Computed values

Q: What does hybrid DFT (HSE06) give for tetragonal AlWTa2 (space group P4/mmm) (remark: doubtful: it includes the strain energy of another functional's geometry)?
A: The formation energy is -0.18 eV/atom.

Q: What does hybrid DFT (HSE06) give for rock salt InP (space group Fm-3m) (remark: doubtful: it includes the strain energy of another functional's geometry)?
A: The formation energy is 0.00 eV/atom.
Experiment gives InP (F-43m) a formation enthalpy of -22 kcal/mol.

Q: What does PBEsol+DMFT give for VCuIn (space group P4/nmm)?
A: The largest lasting moment of a d shell in the paramagnet is 0.306 μB, the largest instantaneous moment of a d shell is 1.941 μB and the mass enhancement of the quasiparticles is 1.284.

Task: estimate the PET-OMat-S (machine-learned potential) result for orthorhombic CdCo2Nd (space group Pmma).
Answer: volume 18.9 Å³/atom

Q: What does hybrid DFT (HSE06) give for hexagonal Ni2SrBaS6 (space group P-6m2) (1 + 1 superlattice) (remark: doubtful)?
A: The computed band gap is 0.53 eV.

Task: estimate the optB88-vdW result for TiNbPd4Al2 (space group P-3m1) (2 + 2 superlattice).
Answer: computed band gap 0.00 eV

Q: What does DFT-PBEsol give for trigonal MoCrNbTaC2 (space group P3m1) (1 + 1 superlattice)?
A: The volume is 12.3 Å³/atom.

Q: What does DFT (r2SCAN) give for cubic NbRuSr2O6 (space group Fm-3m)?
A: The volume is 12.6 Å³/atom.

Task: estimate the DFT (r2SCAN) result for triclinic Ca3Sr3SeTeS4 (space group P1) (1 + 1 superlattice).
Answer: computed band gap 2.45 eV

Q: What does DFT-PBEsol give for tetragonal In4AgNi (space group P4/nbm) (1 + 1 superlattice)?
A: The formation energy is -0.08 eV/atom.

Task: estimate the DFT (r2SCAN) result for tetragonal TiHoGe (space group P4/nmm).
Answer: magnetic moment 1.76 μB/atom

Q: What does DFT-PBEsol give for cubic CdAlFe6 (space group Pm-3) (1 + 1 superlattice)?
A: The density is 7.957 g/cm³, the mean distance to the nearest neighbour is 2.334 Å, the lattice constant a is 4.626 Å, the mean distance from Al to its 12 nearest neighbours is 2.572 Å and the mean distance from Cd to its 12 nearest neighbours is 2.601 Å.

Task: estimate the DFT (r2SCAN) result for tetragonal AgZr4 (space group I4/mmm).
Answer: formation energy -0.04 eV/atom

Task: estimate the HSE06+BSE result for trigonal SrAt2 (space group P-3m1).
Answer: refractive index at 589 nm with excitons 2.290

Task: estimate the rigid-ion Morse (force field) result for CaMgSn2O6 (space group Amm2) (1 + 1 superlattice).
Answer: highest zone-centre vibration of the computed cell 759.5 cm⁻¹

Task: estimate the hybrid DFT (HSE06) result for Zr2InAl (space group Cmmm).
Answer: density of states within about 0.4 eV of the Fermi level 0.527 states/eV per atom